When the tin zinc oxide Sn3ZnO4 in Amm2 (biaxial ε∥ = -1%, (001) plane) is calculated with HSE06+D3, the longest Zn–X distance (X = first-shell neighbor) is 2.017 Å and the strain perpendicular to the (001) plane is 0.430 %.
We ran r²SCAN on intermetallic LaPd4Zn in Cmmm (biaxial ε∥ = -4.5%, (100) plane) and found that its longest Zn–X distance (X = first-shell neighbor) is 2.552 Å and its strain perpendicular to the (100) plane is 5.622 %.
When Zn3PI3 in Pm (uniaxial strain ε = -2.4% along [100]) is calculated with r²SCAN, the longest Zn–X distance (X = first-shell neighbor) is 2.311 Å and the strain averaged over the two transverse directions is 0.452 %.
We ran r²SCAN on the magnesium zinc oxide Mg2ZnO3 in Immm and found that its longest Zn–X distance (X = first-shell neighbor) is 2.141 Å.
When MgHfZnGa in Pmmm is calculated with r²SCAN, the longest Zn–X distance (X = first-shell neighbor) is 2.985 Å.